With transition-state theory on optB88-vdW//r²SCAN+rVV10, we obtain for MoO2Cl2 adsorbed on a full inhibitor layer of acetylacetone (enol) (bound by Hacac → C5H7O2* + ½ H2; 2.4 per nm²), less one molecule per cell, on bare Pt(111) (1.67 nm² cell) (remark: not checked against measurements; with estimated vibrations) a k$_{B}$ T² d ln k$_{des}$/dT for molecular desorption at 400 °C of 1.52 eV, a log10 of the rate coefficient for molecular desorption in s⁻¹ at 250 °C of 2.7, a log10 of the rate coefficient for molecular desorption in s⁻¹ at 400 °C of 6.0 and a log10 of the rate coefficient for molecular desorption in s⁻¹ at 550 °C of 8.0.
With r2SCAN, we obtain for the O-H pair (O$_{\mathrm{C}}$–H$_{\mathrm{i}}$) in 4H-SiC (ground-state structure at each charge state q) (remark: the pair may not be bound; not checked against measurements) a lowest principal value of the elastic dipole tensor for q = +3, E$_{F}$ = E$_{VBM}$ (positive = expansive) of -5.9 eV, an elastic dipole tensor, middle principal component, q = +3, E$_{F}$ at VBM, positive if the defect expands the lattice of 4.1 eV and a largest eigenvalue of the defect force-dipole tensor at charge +3, with the Fermi level at the valence band edge (positive when the defect expands the lattice) of 8.9 eV.